| Compound | Symmetry | System | Theory | Remark | Result |
|---|---|---|---|---|---|
| scandium titanium silicide ScTiSi | #129 | (001) slab, t_film = 14.3 Å | WC | doubtful: it includes the strain energy of another functional's geometry | E_surf 1.1 J/m2 |
| magnesium cadmium selenide Mg3CdSe4 | #215 | neutral antisite cadmium on the magnesium sublattice (Cd_Mg), cell size N_atoms = 32 | DD-RSH-CAM | - | computed maximum gap around the Fermi energy 3.557 eV; computed energy gap between occupied and unoccupied states 3.557 eV |
| Al2SiSe | #122 | - | r2SCAN-L | - | me* 0.38 m₀ |
| copper germanide CuGe | #194 | neutral antisite copper on the germanium sublattice (Cu_Ge), cell size N_atoms = 32 | DFT-LDA | - | DOS near EF (about ±0.4 eV) 0.329 states/eV per atom |
| terbium silver telluride TbAgTe2 | #113 | (100) slab, t_film = 6.9 Å | GGA-PBEsol | not the ground state | avg. NN distance rNN 2.804 Å; separation of the film's two opposite outermost atomic planes 6.814 Å; separation of the closest pair of atoms 2.699 Å |
| intermetallic Ti3Ni2Au3 | #189 | - | TASK | doubtful: the average over energy may be far from the value at the Fermi level itself, and can even change the other way | DOS near EF (about ±0.4 eV) 0.708 states/eV per atom |
| Sr2Mg5In3 | C222 | Ba substituting for Sr, 1 in 6 | GGA-PBEsol | - | unit-cell parameter a 6.516 Å; b-axis lattice constant 6.542 Å; cell length c 13.24 Å; mean dopant–neighbour distance over the 16 closest atoms 3.809 Å; per-atom volume change ΔV/V0 0.962 % |
| strontium indium germanide Sr5InGe2 | #69 | neutral indium vacancy defect (Vac_In), 32-atom cell, chemical potentials of the pure elements | rev-vdW-DF2 | doubtful: it includes the strain energy of another functional's geometry | formation energy 1.3 eV |
| niobium tungsten boride NbWB | #63 | (001) slab, t_film = 6.3 Å | MGGAC | - | DOS near EF (about ±0.2 eV) 0.469 states/eV per atom |
| lithium silver ruthenium oxide LiAg3Ru2O6 | #12 | (010) slab, t_film = 13.3 Å | r2SCAN+rVV10 | - | total magnetic moment per atom 0.3 μB/atom |
| intermetallic Ag7In2Ga2Sn | #65 | cadmium substitutional on silver (Cd_Ag) (next to 8 Ag and 4 Sn), 1/14 substitution | BEEF-vdW | doubtful: it includes the strain energy of another functional's geometry | substitution energy 0.0 eV |
| In3AlGa3P2As5 | Cm | - | HSE | - | formation energy per atom -0.4 eV per atom |
| calcium cobalt copper nitride Ca2CoCuN2 | #47 | iridium substitutional on cobalt (Ir_Co), 1/4 substitution | PBE0 | - | computed maximum gap around the Fermi energy 1.750 eV; computed energy gap between occupied and unoccupied states 1.750 eV; total spin magnetic moment of the cell 0.000 Bohr magnetons; maximum local spin moment 1.763 Bohr magnetons |
| rubidium platinum selenide RbPt2Se3 | #166 | - | r²SCAN | - | volume per atom 27 A^3/atom |
| TaAu | - | (101) film, about 12 Å thick ({111} on the underlying cubic axes) | r²SCAN | - | electron work function 4.7 eV |
| yttrium rhodium nickel silicide YRh2NiSi2 | #74 | neutral antisite rhodium on the silicon sublattice (Rh_Si), 36-atom cell, chemical potentials of the pure elements | r²SCAN | - | formation energy 1.7 eV |
| CdFe2O4 | I41/amd | neutral O interstitial, 28-atom cell | GGA-PBEsol | doubtful | total spin magnetic moment of the cell 0.442 Bohr magnetons; maximum local spin moment 3.638 Bohr magnetons |
| intermetallic Ni2In3 | #164 | lutetium substitutional on indium (Lu_In) (11-fold site), 1/18 substitution | mBEEF | - | DOS near EF (about ±0.4 eV) 0.347 states/eV per atom |
| strontium aluminum tin germanide Sr3Al2SnGe | #44 | - | r²SCAN | - | unit-cell parameter a 4.364 Å; b-axis lattice constant 4.935 Å; cell length c 19.60 Å; mass density 3.999 g/cc; avg. NN distance rNN 2.943 Å; separation of the closest pair of atoms 2.532 Å |
| hafnium aluminum germanide Hf2AlGe4 | #115 | zirconium substitutional on hafnium (Zr_Hf), 1/8 substitution | r2SCAN+SOC | - | DOS near EF (about ±0.4 eV) 0.255 states/eV per atom |
| karrooite (Ti2MgO5) | #63 | tungsten substitutional on magnesium (W_Mg), 1/6 substitution | HSE | doubtful: differences from other cells or methods may come from unequal k-meshes, smearings or other settings | maximum local spin moment 0.989 Bohr magnetons |
| ReW3S2Se6 | #6 | neutral tungsten vacancy defect (Vac_W) (site 1 of 3), cell size N_atoms = 24 | rVV10 | - | DOS near EF (about ±0.4 eV) 0.489 states/eV per atom |
| CrB-type ScSi | Cmcm | Bi substituting for Sc, 25% Bi | HSE | - | DOS near EF (about ±0.4 eV) 0.383 states/eV per atom |
| B5N4P | #44 | oxygen substitutional on nitrogen (O_N) (site 2 of 2), 1/20 substitution | BEEF-vdW | doubtful: it includes the strain energy of another functional's geometry | substitution energy 1.2 eV |